Calculations on PdNiIn2 (space group Fm-3m) with PET-OMat-S (machine-learned potential) yield a G<sub>Hill</sub> of 30.66 GPa, an E<sub>VRH</sub> of 84.20 GPa, an elastic constant C<sub>11</sub> of 132.5 GPa, an elastic constant C<sub>12</sub> of 99.61 GPa, an elastic constant C<sub>44</sub> of 46.50 GPa and a polycrystalline Poisson's ratio ν (Hill average) of 0.373.

Calculations on Pb6Se3S2 (space group C2/m) with PET-OMat-S (machine-learned potential) yield a G<sub>Hill</sub> of 15.32 GPa, an E<sub>VRH</sub> of 39.99 GPa, a highest Γ-point phonon frequency of the simulation cell of 189.8 cm-1, a ΔH<sub>mix</sub> relative to Pb<sub>6</sub>S<sub>5</sub> (C2/m) and Pb<sub>6</sub>Se<sub>5</sub> (C2/m) of 5.727 meV per atom, a polycrystalline Poisson's ratio ν (Hill average) of 0.305 and a longitudinal wave speed c<sub>L</sub> in a polycrystal of 2.652 km s⁻¹.

Calculations on SrIrNiP2 (space group I-4m2) with DFT-PBEsol yield a G<sub>Hill</sub> of 14.87 GPa, an E<sub>VRH</sub> of 42.23 GPa, a polycrystalline Poisson's ratio ν (Hill average) of 0.420, a longitudinal wave speed c<sub>L</sub> in a polycrystal of 3.752 km s⁻¹, a speed of sound (shear waves, polycrystal) of 1.394 km s⁻¹ and a Debye characteristic temperature from elastic data of 181.9 K.

With MACE-MPA-0 (machine-learned potential), we obtain for orthorhombic intermetallic HfTa<sub>3</sub>Pt<sub>8</sub> (space group Immm) a G<sub>Hill</sub> of 73.10 GPa, an E<sub>VRH</sub> of 199.1 GPa, a highest Γ-point phonon frequency of the simulation cell of 162.8 cm-1, a polycrystalline Poisson's ratio ν (Hill average) of 0.361, a longitudinal wave speed c<sub>L</sub> in a polycrystal of 4.221 km s⁻¹ and a speed of sound (shear waves, polycrystal) of 1.966 km s⁻¹.

Calculations on orthorhombic intermetallic RuRh<sub>2</sub> (space group Immm) with MACE-MPA-0 (machine-learned potential) yield a G<sub>Hill</sub> of 174.2 GPa, an E<sub>VRH</sub> of 440.6 GPa, a polycrystalline Poisson's ratio ν (Hill average) of 0.265, a longitudinal wave speed c<sub>L</sub> in a polycrystal of 6.724 km s⁻¹, a speed of sound (shear waves, polycrystal) of 3.803 km s⁻¹ and a Debye characteristic temperature from elastic data of 521.2 K.

With PET-OMat-S (machine-learned potential), we obtain for trigonal intermetallic AuCuCoSn (space group P3m1) a G<sub>Hill</sub> of 20.24 GPa, an E<sub>VRH</sub> of 56.81 GPa, an elastic constant C<sub>11</sub> of 118.2 GPa, an elastic constant C<sub>12</sub> of 95.42 GPa, an elastic constant C<sub>13</sub> of 76.25 GPa and an elastic constant C<sub>33</sub> of 152.4 GPa.

Calculations on rhombohedral SrIn<sub>2</sub>P<sub>2</sub> (strontium indium phosphide) (space group R-3m) with DFT-PBEsol yield a G<sub>Hill</sub> of 35.31 GPa, an E<sub>VRH</sub> of 87.61 GPa, an elastic constant C<sub>11</sub> of 111.5 GPa, an elastic constant C<sub>12</sub> of 26.37 GPa and an elastic constant C<sub>13</sub> of 31.80 GPa.

With PET-OMat-S (machine-learned potential), we obtain for tetragonal SrMgAgSi<sub>2</sub> (strontium magnesium silver silicide) (space group I-4m2) a G<sub>Hill</sub> of 43.86 GPa, an E<sub>VRH</sub> of 105.4 GPa, an elastic constant C<sub>11</sub> of 109.8 GPa, an elastic constant C<sub>12</sub> of 24.50 GPa, an elastic constant C<sub>13</sub> of 34.13 GPa and an elastic constant C<sub>33</sub> of 126.7 GPa.

Calculations on orthorhombic SSeSnSr (space group Pmm2) with DFT (LDA) yield a G<sub>Hill</sub> of 23.20 GPa, an E<sub>VRH</sub> of 59.99 GPa, a polycrystalline Poisson's ratio ν (Hill average) of 0.293, a longitudinal wave speed c<sub>L</sub> in a polycrystal of 3.985 km s⁻¹ and a speed of sound (shear waves, polycrystal) of 2.156 km s⁻¹.

With DFT-r2SCAN, we obtain for Cs2As2TeSSe4 (space group P1) a G<sub>Hill</sub> of 3.36 GPa, an E<sub>VRH</sub> of 9.13 GPa, a polycrystalline Poisson's ratio ν (Hill average) of 0.360, a longitudinal wave speed c<sub>L</sub> in a polycrystal of 1.942 km s⁻¹ and a speed of sound (shear waves, polycrystal) of 0.909 km s⁻¹.

With DFT-PBEsol, we obtain for rhombohedral ordered In<sub>0.8</sub>Ga<sub>0.2</sub>P<sub>0.2</sub>As<sub>0.8</sub> (space group R3m) a G<sub>Hill</sub> of 29.07 GPa, an E<sub>VRH</sub> of 75.00 GPa, an elastic constant C<sub>11</sub> of 102.9 GPa, an elastic constant C<sub>12</sub> of 40.05 GPa, an elastic constant C<sub>13</sub> of 33.85 GPa and an elastic constant C<sub>33</sub> of 114.1 GPa.

Calculations on rhombohedral intermetallic BaPt<sub>3</sub> (space group R-3m) with DFT-HSE06 yield a G<sub>Hill</sub> of 34.76 GPa, an E<sub>VRH</sub> of 92.19 GPa, an elastic constant C<sub>11</sub> of 287.9 GPa, an elastic constant C<sub>12</sub> of 75.78 GPa, an elastic constant C<sub>13</sub> of 4.61 GPa and an elastic constant C<sub>33</sub> of 133.2 GPa.